Computed values

With PBE, we obtain for a Ge-for-Al substitution in tetragonal AlFeCo2 in P4/mmm (Ge doping level: 12.5%) a D(E) averaged from about 0.4 eV below to about 0.4 eV above EF of 0.462 states/eV per atom, a spin polarization near the Fermi level of -12.64 %, a net μ_spin per cell of 41.27 μB and a largest on-site spin moment of 2.832 μB.